Computed values

formula, system, method, remark, result
a Si vacancy near the interface of HfO2 on Si(001), "3.0 Å into the Si from interface 2, the lower (001) face of Si against HfO2, at a site bonded to 4 Si", HSE, one site in one model; one charge is only metastable; this method missed its lab check, vertical level above valence band of Si (charge -2 to -1) 0.87 eV; relaxation energy after the vertical transition (charge -2 to -1) 0.39 eV; mass-weighted displacement ΔQ between the charge states (-1/-2) 3.5 amu^½ Å
hydrogen interstitial (H_i) in the vicinity of the Si(001)–SiO2 interface (structural model 2), "1.3 Å into the Si from interface 1, bonded to 2 Si at charge +1, bonded to 1 Si at charge -1", HSE, one site in one model; this method missed its lab check; includes rebonding, vertical level above valence band of Si (charge 0 to -1) 1.33 eV; relaxation energy after the vertical transition (charge 0 to -1) 0.45 eV; vertical level above valence band of Si (charge -1 to 0) 0.30 eV; relaxation energy after the vertical transition (charge -1 to 0) 0.59 eV; mass-weighted displacement ΔQ between the charge states (0/-1) 3.7 amu^½ Å
interstitial Si near the interface of Si4O5N2 on Si(001), "1.6 Å into the Si from interface 1, bonded to 5 Si at charge +2, bonded to 4 Si at charge -1", HSE, one site in one model; one charge is only metastable; the defect moves or rebonds away from this site; this method missed its lab check, vertical level above valence band of Si (charge -1 to 0) 1.27 eV; relaxation energy after the vertical transition (charge -1 to 0) 0.17 eV; mass-weighted displacement ΔQ between the charge states (0/-1) 2.7 amu^½ Å